compound, space group, case, theory, formation energy per atom [eV per atom], experiment
MgZnTe2, I-42d, -, GGA-PBE, -0.66, -
BaCuSb, #194, -, r2SCAN+rVV10, -0.84, -
Ba3CoFeO7, #107, -, r2SCAN meta-GGA, -2.19, -
NH4Br2, #107, -, r2SCAN+rVV10, -0.49, -
Zr2SbSe5I, C2/m, no spin, r2SCAN+rVV10, -1.14, -
gamma′-TaCo3, -, -, r2SCAN meta-GGA, -0.08, -
RbNaZnS2, #15, -, HSEsol, -1.14, -
η-trimanganese dinitride, -, -, r2SCAN+rVV10, -0.64, "formation enthalpy = -191.6 kJ/mol (η, 298 K)"
HfRhPd2, #123, -, r2SCAN meta-GGA, -0.82, -
CaAlAsS, #156, -, r2SCAN meta-GGA, -1.42, -
SrMnAs2, #11, -, r2SCAN meta-GGA, -0.94, -
Rb2LiWCl6, #225, -, r2SCAN+rVV10, -1.78, -